HSE06+D3 run on HgCdZn(SH)S2Cl (P3m1) finished: magnetic moment = 0.0 Bohr magnetons per atom
r2SCAN+rVV10 run on actinium sesquioxide (Ia-3, #206) finished: magnetic moment = 0.0 Bohr magnetons per atom
r²SCAN run on LiAgZnGeO4 (Pc) finished: magnetic moment = 0.0 Bohr magnetons per atom
r2SCAN+rVV10 run on Br1 Nb1 Se3 (P-1, #2) finished: magnetic moment = 0.0 Bohr magnetons per atom
r²SCAN run on B4 Hf1 Pb1 Ta3 (Immm, #71) finished: magnetic moment = 0.0 Bohr magnetons per atom
B3LYP run on As2 Nb9 S10 (P-62m, #189) finished: magnetic moment = 0.0 Bohr magnetons per atom
r²SCAN run on Co8 Ir1 Pt23 (P4/mmm, #123) finished: magnetic moment = 0.8 Bohr magnetons per atom
r²SCAN run on Mo1 N2 Ti1 (Pmmn, #59) finished: magnetic moment = 0.0 Bohr magnetons per atom